DFT results

| formula | symmetry | system | functional | remark | result |
|---|---|---|---|---|---|
| Ge6S3SeTe2 | P1, No. 1 | Se_Te× (site 1 of 2), 24-atom cell, from the pure elements | DFT (LDA) | doubtful: it includes the strain energy of another functional's geometry | ΔEf -0.33 eV |
| Co3Mn2Pt3ReV3 | P-1, No. 2 | - | DFT-PBEsol | doubtful | density of electronic states g(E) within roughly 0.4 eV on either side of the Fermi level 0.829 states/eV per atom; spin polarization near EF -2.28 %; arithmetic mean of the Voigt and Reuss shear moduli 153.8 GPa; Young's modulus (Voigt–Reuss–Hill average) 382.8 GPa; highest phonon frequency at q = 0 for the cell used in the calculation 283.1 cm^-1; maximum site-projected spin moment 2.172 Bohr magnetons |